First-principles data

- monoclinic ZrO2 [P2_1/c, monoclinic], C at the O position (CO), charge +3, spin 1/2, on the O site with 3 Zr at a mean 2.09 Å, about C1 symmetry, nucleus: Zr with 6 O at 2.06 to 2.21 Å and 1 C at 2.33 Å, 2.33 Å from the atom with the most spin: r2SCAN on HSE06 geometries e²qQ/h (⁹¹Zr) 38.7 MHz, Voronoi atomic spin population ρ 0.110 electrons
- HfZrO4 [Pc, monoclinic], Zr monovacancy (VZr), polar orthorhombic phase, Hf and Zr in alternate (001) planes, charge -3, spin 1/2, about C1 symmetry, nucleus: Zr with 7 O at 2.03 to 2.28 Å, 3.2 Å from the atom with the most spin: PBEsol on HSE06 geometries (remark: this charge is never the stable one) e²qQ/h (⁹¹Zr) -20.3 MHz, Voronoi atomic spin population ρ -0.003 electrons